Computed values

We ran RPBE//rev-vdW-DF2 on MoCl5* → MoCl4* + Cl* on Mo(110) with 8.0 × 10¹⁴ Cl atoms/cm² present beforehand (slab cell with a surface area of 1.12 nm²) (remark: the layer rearranges into a higher form than its reference, and a lower one may exist; an adsorbed state may be short-lived; the barrier may be too high, as the path starts above the reactants' lowest state; the barrier may be too low, as DFT didn't follow the whole path; the top lies below the separated reactants or products) and found that its reverse Ea relative to isolated adsorbed products is -0.55 eV.